Zr3Ti3Mn2CoPd3 (Cmm2) | r²SCAN | average bond length from Mn to its 4 closest atoms: 2.533 Å